Calculated properties

With DFT (PBE), we obtain for monoclinic cesium bismuth oxide (CsBiO<sub>2</sub>) (C2/c, monoclinic) an average Cs-site bond length (6 nearest neighbors) of 3.215 Å.